Calculations on a Si dangling bond (backed by three Si, a centre of the Pb family) near the interface of SiO2 on Si(001) (0.9 Å into the Si from interface 1, total charge 0, reaction: Si-H + H2O → Si-OH + H2) with HSE06 (remark: one path at one site in one model; the reactants have a lower arrangement; not checked against measurements) yield an energy of the initial state relative to the neutral passivated site alone and H2O in the gas of 0.39 eV.

With HSE06, we obtain for an As–As bonded As dangling bond with two further Ga back-bonds, close to the Al$_{2}$O$_{3}$-on-As-terminated GaAs(001) interface (1.6 Å into the GaAs from interface 2, the lower As-terminated (001) face of GaAs against Al2O3, total charge 0, reaction: As-H + H2O → As-OH + H2) (remark: one path at one site in one model; an end point may not be fully relaxed; the path dips below its start; not checked against measurements) an energy of the initial state relative to the neutral passivated site alone and H2O in the gas of -0.36 eV.

With r2SCAN, we obtain for a threefold-coordinated Si atom with one dangling bond and three Si neighbours, near the interface between Al$_{2}$O$_{3}$ and Si(001) (0.5 Å into the Si from interface 2, the lower (001) face of Si against Al2O3, total charge 0, reaction: Si-H + H2O → Si-OH + H2) (remark: one path at one site in one model; the reactants have a lower arrangement; not checked against measurements) an energy of the initial state relative to the neutral passivated site alone and H2O in the gas of -0.37 eV.

With r2SCAN+rVV10, we obtain for an As_2O≡Ga• centre near the interface of Al$_{2}$O$_{3}$ on cation-terminated In$_{0.5}$Ga$_{0.5}$As(001) (0.5 Å into the In0.5Ga0.5As from interface 2, the lower cation-terminated (001) face of In0.5Ga0.5As against Al2O3, total charge 0, reaction: Ga-Cl + H2O → Ga-OH + HCl) (remark: one path at one site in one model; not checked against measurements) an energy of the initial state relative to the neutral passivated site alone and H2O in the gas of 0.11 eV, an energy of the transition state relative to the neutral passivated site alone and H2O in the gas of 1.74 eV and an energy of the final state relative to the neutral passivated site alone and H2O in the gas of 1.70 eV.

With r2SCAN+rVV10, we obtain for a Ge_2Si≡Ge• centre near the interface of SiO$_{2}$ on relaxed Si$_{0.25}$Ge$_{0.75}$(001) (0.5 Å into the Si0.25Ge0.75 from interface 2, total charge 0, reaction: Ge-H + H2O → Ge-OH + H2) (remark: one path at one site in one model; not checked against measurements) an energy of the initial state relative to the neutral passivated site alone and H2O in the gas of -0.49 eV and an energy of the transition state relative to the neutral passivated site alone and H2O in the gas of 1.58 eV.